crystal & space group & case & functional & result & observed \\
\hline
hcp Ag & P63/mmc & +0.5% biaxial strain in the (0001) plane & GFN1-xTB (tight binding) & lowest Γ-point phonon frequency excluding acoustic modes (imaginary reported as negative) 68.07 cm^-1 & - \\
Sr & Fm-3m & - & GGA-PBEsol & bulk modulus K 13 GPa & bulk modulus = 11.6 GPa (298 K, isothermal) \\